Simulation summary

Calculations on a free-standing 0.58 nm diameter [001] nanowire of Ru2Si (Pnma) (15 atoms per repeat, as Ru10Si5) with r²SCAN (remark: partly reconstructed from the ideal cut; magnetic here, unlike the bulk, perhaps spuriously) yield a mean change in bond length on relaxing from the ideal cut of -2.9 % and a largest distance between nuclei across the wire of 4.7 Å.